Relaxed structures from a DFT study of HCHO adsorbed on Mo(110) precovered with 6.2 Br per nm²

They can include metastable forms and reference structures, such as a clean host or a free molecule. Learned potentials proposed many of the starting structures, and made any amorphous part.

A slab (Br7CH2Mo64O), relaxed in rev-vdW-DF2 with the first 32 atoms held:
75
Lattice="10.9074 0 0 -3.6358 10.2836 0 0 0 22.5" pbc="T T F"
Mo 0 0 6
Mo 2.727 0 6
Mo 5.454 0 6
Mo 8.181 0 6
Mo -0.909 2.571 6
Mo 1.818 2.571 6
Mo 4.545 2.571 6
Mo 7.272 2.571 6
Mo -1.818 5.142 6
Mo 0.909 5.142 6
Mo 3.636 5.142 6
Mo 6.363 5.142 6
Mo -2.727 7.713 6
Mo 0 7.713 6
Mo 2.727 7.713 6
Mo 5.454 7.713 6
Mo 0.909 1.285 8.226
Mo 3.636 1.285 8.226
Mo 6.363 1.285 8.226
Mo 9.089 1.285 8.226
Mo 0 3.856 8.226
Mo 2.727 3.856 8.226
Mo 5.454 3.856 8.226
Mo 8.181 3.856 8.226
Mo -0.909 6.427 8.226
Mo 1.818 6.427 8.226
Mo 4.545 6.427 8.226
Mo 7.272 6.427 8.226
Mo -1.818 8.998 8.226
Mo 0.909 8.998 8.226
Mo 3.636 8.998 8.226
Mo 6.363 8.998 8.226
Mo 3.65 5.139 10.442
Mo 9.072 5.151 10.449
Mo 5.441 7.727 10.447
Mo -3.626 10.273 10.445
Mo -0.934 10.276 10.445
Mo 5.417 0.018 10.453
Mo 8.181 0.002 10.471
Mo -0.901 2.574 10.476
Mo 1.827 2.567 10.485
Mo 4.539 2.571 10.471
Mo 7.281 2.556 10.459
Mo 0.911 5.138 10.475
Mo 6.36 5.147 10.468
Mo 0.009 7.703 10.451
Mo 2.732 7.711 10.472
Mo 8.175 7.708 10.467
Mo 9.149 1.262 12.538
Mo 5.5 3.875 12.512
Mo 1.864 6.389 12.548
Mo 7.228 6.467 12.548
Mo -1.807 8.976 12.534
Mo -0.063 3.902 12.566
Mo 3.548 9.082 12.55
Mo 0.936 1.285 12.742
Mo 3.669 1.252 12.686
Mo 2.718 3.88 12.732
Mo 8.188 3.855 12.746
Mo -0.91 6.423 12.736
Mo 4.551 6.442 12.738
Mo 0.881 9.015 12.706
Mo 6.359 8.994 12.734
Mo 6.371 1.282 12.758
O 4.874 1.507 14.362
C 4.307 0.243 14.607
Br 8.044 1.989 14.786
Br 1.054 3.117 14.785
Br 4.42 4.635 14.763
Br 8.296 5.682 14.787
Br 0.755 7.108 14.793
Br 4.645 8.293 14.77
Br -2.888 9.717 14.79
H 1.443 9.788 14.903
H 3.494 0.294 15.347

A slab (Br7CH2Mo64O), relaxed in rev-vdW-DF2 with the first 32 atoms held:
75
Lattice="10.9074 0 0 -3.6358 10.2836 0 0 0 22.5" pbc="T T F"
Mo 0 0 6
Mo 2.727 0 6
Mo 5.454 0 6
Mo 8.181 0 6
Mo -0.909 2.571 6
Mo 1.818 2.571 6
Mo 4.545 2.571 6
Mo 7.272 2.571 6
Mo -1.818 5.142 6
Mo 0.909 5.142 6
Mo 3.636 5.142 6
Mo 6.363 5.142 6
Mo -2.727 7.713 6
Mo 0 7.713 6
Mo 2.727 7.713 6
Mo 5.454 7.713 6
Mo 0.909 1.285 8.226
Mo 3.636 1.285 8.226
Mo 6.363 1.285 8.226
Mo 9.089 1.285 8.226
Mo 0 3.856 8.226
Mo 2.727 3.856 8.226
Mo 5.454 3.856 8.226
Mo 8.181 3.856 8.226
Mo -0.909 6.427 8.226
Mo 1.818 6.427 8.226
Mo 4.545 6.427 8.226
Mo 7.272 6.427 8.226
Mo -1.818 8.998 8.226
Mo 0.909 8.998 8.226
Mo 3.636 8.998 8.226
Mo 6.363 8.998 8.226
Mo 2.716 0.019 10.43
Mo 6.342 5.145 10.429
Mo 4.563 10.271 10.434
Mo 0 0.011 10.459
Mo 5.458 0 10.485
Mo 1.817 2.578 10.467
Mo 4.561 2.56 10.46
Mo 7.273 2.567 10.486
Mo 9.986 2.579 10.459
Mo 0.908 5.142 10.477
Mo 3.629 5.141 10.467
Mo 9.083 5.136 10.471
Mo -2.712 7.703 10.46
Mo 0.004 7.721 10.471
Mo 2.715 7.722 10.459
Mo 5.443 7.709 10.459
Mo 6.432 1.237 12.549
Mo 2.767 3.828 12.548
Mo 6.353 9.006 12.504
Mo 0.881 1.308 12.559
Mo 8.122 3.914 12.567
Mo -0.905 6.425 12.635
Mo 4.514 6.446 12.559
Mo 0.836 9.035 12.566
Mo 3.614 1.281 12.737
Mo 9.102 1.282 12.744
Mo -0.007 3.851 12.733
Mo 5.451 3.879 12.737
Mo 1.82 6.437 12.733
Mo 7.244 6.372 12.717
Mo -1.775 9.042 12.718
Mo 3.643 8.988 12.744
O -2.196 7.337 14.055
Br 1.925 0.472 14.82
Br 5.305 2.034 14.755
Br 9.19 3.063 14.79
Br 1.691 4.59 14.785
Br 5.65 5.742 14.82
C -1.189 6.624 14.784
Br 1.994 8.312 14.79
Br 5.351 9.714 14.801
H -1.628 5.802 15.362
H -0.561 7.309 15.364

A slab (Br7CH2Mo64O), relaxed in rev-vdW-DF2 with the first 32 atoms held:
75
Lattice="10.9074 0 0 -3.6358 10.2836 0 0 0 22.5" pbc="T T F"
Mo 0 0 6
Mo 2.727 0 6
Mo 5.454 0 6
Mo 8.181 0 6
Mo -0.909 2.571 6
Mo 1.818 2.571 6
Mo 4.545 2.571 6
Mo 7.272 2.571 6
Mo -1.818 5.142 6
Mo 0.909 5.142 6
Mo 3.636 5.142 6
Mo 6.363 5.142 6
Mo -2.727 7.713 6
Mo 0 7.713 6
Mo 2.727 7.713 6
Mo 5.454 7.713 6
Mo 0.909 1.285 8.226
Mo 3.636 1.285 8.226
Mo 6.363 1.285 8.226
Mo 9.089 1.285 8.226
Mo 0 3.856 8.226
Mo 2.727 3.856 8.226
Mo 5.454 3.856 8.226
Mo 8.181 3.856 8.226
Mo -0.909 6.427 8.226
Mo 1.818 6.427 8.226
Mo 4.545 6.427 8.226
Mo 7.272 6.427 8.226
Mo -1.818 8.998 8.226
Mo 0.909 8.998 8.226
Mo 3.636 8.998 8.226
Mo 6.363 8.998 8.226
Mo 1.836 2.566 10.442
Mo 7.25 2.586 10.45
Mo 3.626 5.149 10.445
Mo -0.02 7.727 10.447
Mo 5.464 7.697 10.442
Mo 2.719 0.002 10.47
Mo 8.181 0.003 10.467
Mo 4.544 2.573 10.473
Mo 9.996 2.569 10.467
Mo -1.806 5.14 10.452
Mo 0.92 5.135 10.47
Mo 6.361 5.142 10.473
Mo 2.737 7.704 10.47
Mo 8.176 7.72 10.47
Mo -3.629 10.279 10.494
Mo 1.823 10.273 10.452
Mo 9.022 1.333 12.544
Mo 5.413 3.885 12.543
Mo 1.764 6.465 12.536
Mo 3.679 1.253 12.556
Mo 0.058 3.809 12.556
Mo 7.316 6.397 12.556
Mo 3.7 8.959 12.556
Mo 0.908 1.339 12.724
Mo 6.349 1.269 12.744
Mo 2.723 3.85 12.741
Mo 8.191 3.875 12.744
Mo -0.927 6.418 12.708
Mo 4.55 6.433 12.741
Mo -1.754 8.953 12.701
Mo 0.912 9.018 12.707
Mo 6.312 8.981 12.724
C -0.795 8.274 14.574
Br 10.141 0.542 14.736
O -1.911 9.064 14.693
Br 2.608 2.032 14.787
Br 6.501 3.115 14.774
Br -1.019 4.569 14.797
Br 2.858 5.692 14.769
Br 6.225 7.148 14.787
Br 2.624 9.721 14.797
H -0.917 7.251 14.991
H 0.129 8.729 14.991

A slab (Br7CH2Mo64O), relaxed in rev-vdW-DF2 with the first 32 atoms held:
75
Lattice="10.9074 0 0 -3.6358 10.2836 0 0 0 22.5" pbc="T T F"
Mo 0 0 6
Mo 2.727 0 6
Mo 5.454 0 6
Mo 8.181 0 6
Mo -0.909 2.571 6
Mo 1.818 2.571 6
Mo 4.545 2.571 6
Mo 7.272 2.571 6
Mo -1.818 5.142 6
Mo 0.909 5.142 6
Mo 3.636 5.142 6
Mo 6.363 5.142 6
Mo -2.727 7.713 6
Mo 0 7.713 6
Mo 2.727 7.713 6
Mo 5.454 7.713 6
Mo 0.909 1.285 8.226
Mo 3.636 1.285 8.226
Mo 6.363 1.285 8.226
Mo 9.089 1.285 8.226
Mo 0 3.856 8.226
Mo 2.727 3.856 8.226
Mo 5.454 3.856 8.226
Mo 8.181 3.856 8.226
Mo -0.909 6.427 8.226
Mo 1.818 6.427 8.226
Mo 4.545 6.427 8.226
Mo 7.272 6.427 8.226
Mo -1.818 8.998 8.226
Mo 0.909 8.998 8.226
Mo 3.636 8.998 8.226
Mo 6.363 8.998 8.226
Mo 7.285 2.562 10.449
Mo 3.657 5.137 10.441
Mo 0.007 7.71 10.445
Mo 7.267 10.258 10.418
Mo 2.751 0.002 10.475
Mo 5.436 0.019 10.47
Mo 8.187 -0.001 10.472
Mo 1.809 2.569 10.456
Mo 4.541 2.568 10.491
Mo 9.979 2.582 10.466
Mo 0.905 5.131 10.486
Mo 6.371 5.141 10.478
Mo 9.079 5.147 10.456
Mo -2.724 7.717 10.482
Mo 2.718 7.719 10.46
Mo 5.436 7.724 10.453
Mo 1.867 6.433 12.529
Mo 7.216 6.46 12.543
Mo 3.607 9.02 12.522
Mo 9.16 1.242 12.568
Mo 0.883 1.256 12.557
Mo 5.508 3.818 12.557
Mo 0.002 3.89 12.615
Mo -1.778 8.962 12.588
Mo 6.345 1.307 12.726
Mo 3.558 1.35 12.655
Mo 8.233 3.844 12.738
Mo -0.898 6.426 12.737
Mo 4.525 6.42 12.722
Mo 0.865 9.018 12.735
Mo 2.745 3.894 12.754
Mo 6.373 9.012 12.794
O 1.332 3.667 14.301
C 1.843 2.344 14.388
H 0.968 1.646 14.608
Br 4.794 0.467 14.81
Br 8.073 2.025 14.784
Br 4.44 4.615 14.799
Br 8.304 5.644 14.759
Br 0.775 7.128 14.777
Br 4.631 8.262 14.779
Br -2.877 9.232 14.939
H 2.518 2.233 15.251

A slab (Br7CH2Mo64O), relaxed in rev-vdW-DF2 with the first 32 atoms held:
75
Lattice="10.9074 0 0 -3.6358 10.2836 0 0 0 22.5" pbc="T T F"
Mo 0 0 6
Mo 2.727 0 6
Mo 5.454 0 6
Mo 8.181 0 6
Mo -0.909 2.571 6
Mo 1.818 2.571 6
Mo 4.545 2.571 6
Mo 7.272 2.571 6
Mo -1.818 5.142 6
Mo 0.909 5.142 6
Mo 3.636 5.142 6
Mo 6.363 5.142 6
Mo -2.727 7.713 6
Mo 0 7.713 6
Mo 2.727 7.713 6
Mo 5.454 7.713 6
Mo 0.909 1.285 8.226
Mo 3.636 1.285 8.226
Mo 6.363 1.285 8.226
Mo 9.089 1.285 8.226
Mo 0 3.856 8.226
Mo 2.727 3.856 8.226
Mo 5.454 3.856 8.226
Mo 8.181 3.856 8.226
Mo -0.909 6.427 8.226
Mo 1.818 6.427 8.226
Mo 4.545 6.427 8.226
Mo 7.272 6.427 8.226
Mo -1.818 8.998 8.226
Mo 0.909 8.998 8.226
Mo 3.636 8.998 8.226
Mo 6.363 8.998 8.226
Mo 2.708 0.001 10.44
Mo -0.908 2.575 10.442
Mo 0.946 5.127 10.445
Mo 6.352 5.154 10.444
Mo -2.717 7.699 10.44
Mo 4.566 10.267 10.447
Mo 5.456 0.011 10.47
Mo 1.839 2.567 10.464
Mo 4.521 2.586 10.511
Mo 7.268 2.57 10.471
Mo 3.636 5.149 10.46
Mo 9.075 5.151 10.461
Mo -0.005 7.717 10.468
Mo 2.716 7.725 10.455
Mo 5.459 7.71 10.473
Mo -3.633 10.279 10.475
Mo 0.896 1.301 12.544
Mo -0.839 6.362 12.526
Mo 0.86 9.041 12.537
Mo 6.41 8.963 12.546
Mo 6.45 1.241 12.564
Mo -0.037 3.793 12.592
Mo 8.122 3.88 12.568
Mo 4.529 6.45 12.551
Mo 3.637 1.248 12.716
Mo 9.086 1.286 12.746
Mo 5.475 3.864 12.712
Mo 7.286 6.417 12.729
Mo -1.828 8.989 12.745
Mo 3.618 8.982 12.734
Mo 2.63 3.911 12.827
Mo 1.843 6.36 12.769
Br 5.295 2.033 14.74
Br 1.944 0.5 14.783
Br 9.389 3.173 14.77
O 2.538 3.728 14.754
C 2.226 5.092 14.786
Br 5.666 5.721 14.794
Br -1.907 7.141 14.764
Br 1.916 8.274 14.771
Br 5.316 9.753 14.772
H 1.212 5.262 15.191
H 2.994 5.668 15.319

A slab (Br7Mo64), relaxed in rev-vdW-DF2 with the first 32 atoms held:
71
Lattice="10.9074 0 0 -3.6358 10.2836 0 0 0 22.5" pbc="T T F"
Mo 0 0 6
Mo 2.727 0 6
Mo 5.454 0 6
Mo 8.181 0 6
Mo -0.909 2.571 6
Mo 1.818 2.571 6
Mo 4.545 2.571 6
Mo 7.272 2.571 6
Mo -1.818 5.142 6
Mo 0.909 5.142 6
Mo 3.636 5.142 6
Mo 6.363 5.142 6
Mo -2.727 7.713 6
Mo 0 7.713 6
Mo 2.727 7.713 6
Mo 5.454 7.713 6
Mo 0.909 1.285 8.226
Mo 3.636 1.285 8.226
Mo 6.363 1.285 8.226
Mo 9.089 1.285 8.226
Mo 0 3.856 8.226
Mo 2.727 3.856 8.226
Mo 5.454 3.856 8.226
Mo 8.181 3.856 8.226
Mo -0.909 6.427 8.226
Mo 1.818 6.427 8.226
Mo 4.545 6.427 8.226
Mo 7.272 6.427 8.226
Mo -1.818 8.998 8.226
Mo 0.909 8.998 8.226
Mo 3.636 8.998 8.226
Mo 6.363 8.998 8.226
Mo 1.804 2.579 10.409
Mo 3.64 5.131 10.45
Mo 5.442 0.009 10.453
Mo 8.182 0.002 10.475
Mo -0.913 2.586 10.47
Mo 4.554 2.564 10.479
Mo 7.286 2.56 10.453
Mo 0.894 5.14 10.471
Mo 6.366 5.141 10.482
Mo 9.076 5.152 10.47
Mo -2.726 7.711 10.481
Mo 0.016 7.703 10.452
Mo 2.724 7.71 10.475
Mo 5.438 7.723 10.451
Mo -3.625 10.282 10.451
Mo -0.899 10.277 10.48
Mo 3.548 1.348 12.539
Mo 3.591 9.028 12.547
Mo 9.132 1.275 12.563
Mo 0.072 3.803 12.562
Mo 5.517 3.829 12.571
Mo 1.842 6.39 12.563
Mo 7.214 6.469 12.571
Mo -1.771 8.946 12.571
Mo 0.868 1.28 12.659
Mo 6.366 1.292 12.738
Mo 2.718 3.894 12.659
Mo 8.176 3.86 12.742
Mo -0.915 6.432 12.741
Mo 4.541 6.416 12.738
Mo 0.904 8.992 12.738
Mo 6.37 9.005 12.739
Br 4.67 0.556 14.753
Br 8.046 2.017 14.8
Br 4.243 4.529 14.774
Br 8.326 5.682 14.784
Br 0.782 7.169 14.802
Br 4.713 8.235 14.768
Br -2.857 9.91 14.775
